{"formula": "rhombohedral In5Sb4Bi", "sg": "R3m", "case": "+2.4% biaxial strain in the (0001) plane, other dimensions held", "xc": "GGA-PBEsol", "elastic strain energy [meV atom⁻¹]": 11.80, "average in-plane normal stress (+ tensile, − compressive) [GPa]": 2.106}
{"formula": "monoclinic MgZn5O6", "sg": "Cm", "case": "+1.2% uniaxial strain along [100]", "xc": "GGA-PBE", "m_h* (harmonic average over directions) [m_0]": 0.583, "elastic strain energy [meV atom⁻¹]": 0.501, "uniaxial stress (tension positive) [GPa]": 1.393}